When Li₂CaIn (space group Fm3̄m, cubic) is calculated with PBEsol, at 300 K with vibrations, the volume at 300 K with vibrations by PBEsol is 22.06 Å³ per atom.
We ran r2SCAN on ScIn₂P₃S₁₂ (space group I4̄, tetragonal) and found that its electronic permittivity is 5.39.